TiMoN2 [P-6m2], +2.4% strain along the [1-100] axis, no transverse cell relaxation / GGA-PBE / avg. NN distance r_NN: 2.153 Å / shortest center-to-vertex distance in the N coordination polyhedron: 2.147 Å / longest N–X distance (X = first-shell neighbor): 2.179 Å
W2N [P-31m], on the lattice of Nb2N / GGA-PBEsol / avg. NN distance r_NN: 2.116 Å / average nearest-neighbor distance at the 3-coordinate W site: 2.143 Å
HfSi [Cmmm], on the lattice of TiSi / GGA-PBEsol / avg. NN distance r_NN: 2.624 Å / average nearest-neighbor distance at the 12-coordinate Hf site: 2.722 Å
Hf2ZrNbO8 [P-4m2], under biaxial strain of +2.4% in the (001) plane, other dimensions fixed / GGA-PBEsol / avg. NN distance r_NN: 2.078 Å / shortest center-to-vertex distance in the Zr coordination polyhedron: 2.090 Å / longest Zr–X distance (X = first-shell neighbor): 2.090 Å
CdSc2Te4 [I-4], -4.5% strain along the [001] axis, no transverse cell relaxation / r²SCAN / avg. NN distance r_NN: 2.792 Å / shortest center-to-vertex distance in the Cd coordination polyhedron: 2.837 Å / longest Cd–X distance (X = first-shell neighbor): 2.837 Å
Rb3TaO8 [I-42m], keeping the K3TaO8 lattice / GGA-PBEsol / avg. NN distance r_NN: 1.835 Å / mean radius of the first coordination shell around the rubidium site: 2.710 Å
Ga2AlInSb4 [Pmm2], +4.5% strain along the [010] axis, no transverse cell relaxation / GGA-PBE / avg. NN distance r_NN: 2.755 Å / shortest center-to-vertex distance in the Ga coordination polyhedron: 2.718 Å / longest Ga–X distance (X = first-shell neighbor): 2.784 Å
AgScO2 [R3m], keeping the AgGaO2 lattice / GGA-PBE / avg. NN distance r_NN: 2.079 Å / average nearest-neighbor distance at the 6-coordinate Sc site: 2.071 Å
TaNb2C3 [Immm], keeping the TaNb2N3 lattice / r²SCAN / avg. NN distance r_NN: 2.196 Å / average nearest-neighbor distance at the 6-coordinate C site: 2.206 Å
MnAl [Pm-3m], on the lattice of MnPt / GGA-PBEsol / avg. NN distance r_NN: 2.669 Å / average nearest-neighbor distance at the 8-coordinate Al site: 2.669 Å
Ga2Al2B3As7 [I-4m2], +2.4% strain along the [100] axis, no transverse cell relaxation / GGA-PBEsol / avg. NN distance r_NN: 2.263 Å / shortest center-to-vertex distance in the Ga coordination polyhedron: 2.404 Å / longest Ga–X distance (X = first-shell neighbor): 2.418 Å
SnHfO3 [I4/m], keeping the GeHfO3 lattice / GGA-PBEsol / avg. NN distance r_NN: 1.985 Å / mean radius of the first coordination shell around the tin site: 2.105 Å
FePd6In [P4/mmm], on the lattice of FePd6Au / GGA-PBE / avg. NN distance r_NN: 2.739 Å / average nearest-neighbor distance at the 12-coordinate In site: 2.836 Å
Li2TaNbO6 [R-3], +1% strain along the [11-20] axis, no transverse cell relaxation / GGA-PBEsol / avg. NN distance r_NN: 1.986 Å / shortest center-to-vertex distance in the O coordination polyhedron: 1.978 Å / longest O–X distance (X = first-shell neighbor): 2.016 Å
HfW3O8 [Immm], keeping the HfTi3O8 lattice / GGA-PBE / avg. NN distance r_NN: 1.965 Å / average nearest-neighbor distance at the 6-coordinate W site: 1.996 Å
In3Al2BN6 [Cm], keeping the Ga3Al2BN6 lattice / GGA-PBEsol / avg. NN distance r_NN: 1.764 Å / average nearest-neighbor distance at the 4-coordinate In site: 2.007 Å
B5NP4 [Cm], -3% strain along the [010] axis, no transverse cell relaxation / GGA-PBEsol / avg. NN distance r_NN: 1.792 Å / shortest center-to-vertex distance in the P coordination polyhedron: 1.887 Å / longest P–X distance (X = first-shell neighbor): 1.992 Å
Ti2S3Se, two-dimensional crystal / GGA-PBE / avg. NN distance r_NN: 2.444 Å / out-of-plane distance between the outermost atoms: 3.022 Å / unit cell dimension a: 3.439 Å / unit cell dimension b: 5.961 Å / average nearest-neighbor distance at the 6-coordinate Ti site: 2.464 Å
MnNbP2 [P-3m1], keeping the MnVP2 lattice / GGA-PBEsol / avg. NN distance r_NN: 2.275 Å / average nearest-neighbor distance at the 6-coordinate Nb site: 2.443 Å
InGaN2 [P3m1], keeping the InAlN2 lattice / GGA-PBE / avg. NN distance r_NN: 1.987 Å / average nearest-neighbor distance at the 4-coordinate Ga site: 1.990 Å
FeSeO4 [Cmcm] / GGA-PBEsol (remark: not the ground state; doubtful) / avg. NN distance r_NN: 1.785 Å / unit cell dimension b: 6.955 Å / c lattice constant: 5.843 Å
SnZrTe4, two-dimensional crystal, in-plane ε_xx = ε_yy = +3% / GGA-PBE / avg. NN distance r_NN: 2.945 Å / out-of-plane distance between the outermost atoms: 3.471 Å / shortest center-to-vertex distance in the Te coordination polyhedron: 2.932 Å / longest Te–X distance (X = first-shell neighbor): 3.095 Å
Fe7Si4 [P-6m2], on the lattice of Fe7Ge4 / GGA-PBE / avg. NN distance r_NN: 2.381 Å / mean radius of the first coordination shell around the silicon site: 2.557 Å
GaAlN2 [P3m1], +1.5% biaxial strain in the (10-10) plane, other dimensions held / GGA-PBEsol / avg. NN distance r_NN: 1.930 Å / shortest center-to-vertex distance in the N coordination polyhedron: 1.919 Å / longest N–X distance (X = first-shell neighbor): 1.988 Å